We ran r²SCAN on O vacancy with 2 added H atoms near the amorphous HfO₂/amorphous SiO₂ interface (1.5 Å into the amorphous SiO2 from interface 1) (remark: one site in one model; not checked against measurements) and found that its binding energy (positive if bound) relative to 2 separate atoms of interstitial H 4.0 Å into the amorphous SiO₂, Fermi level at mid-gap of amorphous HfO₂ is 2.29 eV.